Task: estimate the PBEsol ΔSCF on HSE06 geometries result for an O atom (bonded to 2 Si at 1.62 to 1.66 Å with an angle of 136°; 5.9 Å from the defect's centre; 0.2 Å into the amorphous SiO2 from the interface) at interstitial H (charge -1; 0.3 Å into the Si from the interface) in a stack of (110)Si/SiO2 structure (remark: atoms' shifts narrowly missed their lab check; one small model of the interface).
Answer: ΔBE(O 1s) vs. the interior mean of defect-free amorphous SiO2 -1.27 eV, initial-state part of ΔE_B(O 1s) w.r.t. the mean E_B of interior sites in amorphous SiO2 with the defect absent -0.19 eV and final-state relaxation component of the oxygen 1s photoemission shift from the average line inside the amorphous SiO2 before the defect is introduced -1.08 eV